At the DD-PBE0 on HSE06 geometries level, a Zn dopant on a Si site in β-Si3N4 (charge -1, spin 1/2, about Cs symmetry, nucleus: Si with 4 N at 1.65 to 1.77 Å, 3.5 Å from the atom with the most spin, mean of 2 alike) shows a spin density integrated over the atom's Voronoi cell of 0.001 electrons.